Calculated properties

ωB97M-V/SMD//B3LYP-D4 run on aqueous cleavage of the Si-C bond of SiH-CH2 at a corner of the cage Si4(CH2)6, whose other corners bear H (a cluster model of SiC) by water, +3 explicit H2O, pure H2O, associative (remark: this method missed its lab check) finished: complexation free energy at 25 °C (reactant complex minus separated reactants) = 21.5 kJ/mol, relative Gibbs energy of the intermediate adduct (25 °C, separated reactants taken as zero) = 186.3 kJ/mol, Gibbs free energy of TS2 (Si–C bond cleavage with H transfer) relative to the separated reactants at 25 °C = 218.3 kJ/mol, relative Gibbs energy of the post-reaction complex (25 °C, separated reactants as zero) = -46.4 kJ/mol
LC-ωPBE-D3(BJ)/SMD//B3LYP-D4 run on the aqueous cleavage of the Si-O bond of SiF3-OB(OH)2 (a cluster model of borosilicate glass) by acid hydrolysis with H3O⁺, 3 further explicit waters, etchant at 1 mol/L, associative path (remark: this method missed its lab check; probably too high, as the hydronium must stay beside the bond) finished: complexation free energy at 25 °C (reactant complex minus separated reactants) = 44.7 kJ/mol, free energy of the hydrogen-transfer transition state TS2 with respect to the isolated reactants at 25 °C = 57.0 kJ/mol, Gibbs energy ΔG of transition state 3 (hydrogen transfer step) with respect to infinitely separated reactants at 25 °C = 57.5 kJ/mol
r²SCAN-D4/SMD//B3LYP-D4 run on aqueous oxidation of the Si-H bond of Si(SiH3)2(OH)-H (a cluster model of silicon) by H2O2 with HF, stepwise oxidation mechanism, with 3 additional explicit waters, etchant as a preformed complex at 1 M (remark: this method missed its lab check) finished: complexation free energy at 25 °C (reactant complex minus separated reactants) = 10.9 kJ/mol, relative Gibbs energy of the intermediate adduct (25 °C, separated reactants taken as zero) = 63.0 kJ/mol, ΔG of TS2 relative to the separated reactants (H–O formation, Si–H and O–O cleavage, 3 H transfers, 25 °C) = 63.2 kJ/mol, relative Gibbs energy of the post-reaction complex (25 °C, separated reactants as zero) = -425.8 kJ/mol
LC-ωPBE-D3(BJ)/SMD//B3LYP-D4 run on aqueous cleavage of the Zn-O bond of Zn(OH)(H2O)2-OGa(OH)2(H2O) (a cluster model of an oxide of In, Ga, Zn or Sn, such as IGZO or ITO) by H2O2 (keeping its O-O bond), 3 added explicit waters, c(etchant) = 1 mol/L, via initial addition of the new group to the metal (remark: this method missed its lab check; includes the metal's uptake of water; the metal may hold too few waters; forms with a further bridge, which can be much lower, were left out) finished: complexation free energy at 25 °C (reactant complex minus separated reactants) = 1.3 kJ/mol, relative Gibbs energy of the post-reaction complex (25 °C, separated reactants as zero) = 14.0 kJ/mol